DFT results

| compound | symmetry | system | functional | remark | V/N [Å^3/atom] |
|---|---|---|---|---|---|
| LaTaN2O | Fmmm | -1.5% uniaxial strain along [100] | SevenNet-l3i5 (machine-learned potential) | - | 13 |
| half-Heusler HoNiBi | - | - | LDA+U | doubtful: the cells may be in different spin or electronic states, so their differences needn't come from the stated change | 22 |